According to binary-encounter-Bethe (BEB) theory on Hartree-Fock orbitals with an ωB97M-V threshold, gaseous PtCl(CO) (name: carbonylchloroplatinum) (remark: not checked against measurements; Hartree-Fock's electronic state may differ from DFT's) has a total electron-impact ionization cross section at 12 eV of 0.460 Å², a total electron-impact ionization cross section at 15 eV of 1.75 Å², a total electron-impact ionization cross section at 20 eV of 4.11 Å², a total electron-impact ionization cross section at 30 eV of 7.57 Å², a total electron-impact ionization cross section at 50 eV of 10.5 Å² and a total electron-impact ionization cross section at 70 eV of 11.2 Å².
According to HSE06 on r2SCAN+rVV10 geometries, an m-HfO<sub>2</sub> (011) slab in vacuum (P21/c, 8 cation layers) (with 1 × (3 O → 2 N) substitution on each surface per 37 Å² cell) (remark: not checked against measurements; the k-mesh can miss a band edge) has a VBM depth below the mean vacuum level of the two faces of 5.71 eV, an E<sub>vac</sub> − E<sub>CBM</sub> averaged over both faces of 1.48 eV and a theoretical band-gap energy (counting any surface states) of 4.23 eV.
According to transition-state theory on HSE06-D3(BJ)//r2SCAN+rVV10, the reaction O-[C3H9Si]* + WCl5 → O-WCl4* + [C3H9Si]Cl at a full inhibitor layer of (dimethylamino)trimethylsilane (bound by SiMe3(NMe2) + H* → SiC3H9* + C2H7N; 2.8 per nm²), less one molecule per cell, on non-crystalline SiO<sub>2</sub> with 4.1 surface OH groups per square nanometer (1.45 nm² supercell, gas pressure 10 Pa) (remark: not checked against measurements; an unconfirmed saddle; one patch of a glass that a learned potential made; the slab has a lower form; with estimated vibrations) has a log10 of the forward rate constant from the adsorbed state (s⁻¹) at 400 °C of -0.7.
At the scalar-relativistic r2SCAN level, an isolated neutral Mn–Rb atom pair (lowest-energy state found, ratio of the interatomic potential to the unscreened nuclear repulsion) (remark: not checked against measurements) shows a screening function at an interatomic distance of 0.6 Å of 0.0391, a screening function at an interatomic distance of 0.7 Å of 0.0270, a screening function at an interatomic distance of 0.8 Å of 0.0185, a screening function at an interatomic distance of 0.9 Å of 0.0126, a screening function at an interatomic distance of 1 Å of 0.00886 and a screening function at an interatomic distance of 1.1 Å of 0.00626.
At the PBE0-D3(BJ)//ωB97X-D3(BJ) level, gaseous HOCO (name: hydroxyformyl radical) shows an AIE of 8.09 eV.
At the r2SCAN+rVV10 level, a Pca2_1 Hf<sub>0.5</sub>Zr<sub>0.5</sub>O<sub>2</sub> (010) slab in vacuum (5 cation layers) (bare faces, alternately stacked Hf and Zr planes, polar direction parallel to c) (remark: not checked against measurements) shows a fraction of the bulk polar displacement present at the slab centre, along the bulk polar direction of 105 %, a magnitude of the in-plane relative cation–anion displacement in the middle of the slab of 0.303 Å and an out-of-plane polar displacement of cations relative to anions at the film centre (magnitude) of 0.001 Å.
According to DFT-r2SCAN, an O atom (bonded to 4 In; 3.51 Å from the defect) at an O vacancy holding one H (charge +1; as H on metal; the missing O was bonded to 4 In; nearest metals In at 2.2 Å, In at 2.2 Å, In at 2.3 Å, In at 2.3 Å and In at 3.4 Å) in amorphous In-Ga-Zn-O (In:Ga:Zn = 10:1:1) (remark: such values missed their lab check; a learned potential made the glass) has a nuclear quadrupole coupling constant C_Q of ¹⁷O of 1.98 MHz and an EFG asymmetry parameter η of 0.81.
At the ωB97M(2)//PBE0-D3(BJ) level, the gas-phase reaction BHF2 → BF + HF (remark: the same calculation in ωB97M-V missed its lab check on main-group barriers) shows a ΔH‡(298 K), single step of 424.1 kJ mol⁻¹.